First-principles data

formula, space group, system, functional, result
O4SiZr, I41/amd, substrate: sapphire(0001), r²SCAN, in-plane strain ε at the optimal simple epitaxial match with sapphire(0001) 14.4 %; minimum lattice-matching area on a sapphire(0001) substrate at 2% tolerance 157 Å²
Mg2GaSbO6, R3, substrate: sapphire(0001), r²SCAN, in-plane strain ε at the optimal simple epitaxial match with sapphire(0001) 7.1 %; lattice-mismatch strain for the best symmetry-conserving match to an α-Al2O3(0001) substrate 7.1 %; in-plane strain ε at the optimal simple symmetry-retaining epitaxial match with sapphire(0001) 7.1 %